First-principles data

orthorhombic CrNi3Al2 (space group Cmmm, No. 65), UUD spin structure; DFT (PBEsol); magnetic moment per atom: 0.20 Bohr magnetons per atom
CuSbF6 (space group R-3); rev-vdW-DF2; magnetic moment per atom: 0.01 Bohr magnetons per atom
cubic CoNi3Se4 (space group P-43m, No. 215); mBEEF; magnetic moment per atom: 0.16 Bohr magnetons per atom
monoclinic Sr2MnN2O8 (space group C2/m, No. 12); r2SCAN meta-GGA (remark: doubtful: two programs disagree under PBEsol); magnetic moment per atom: 0.38 Bohr magnetons per atom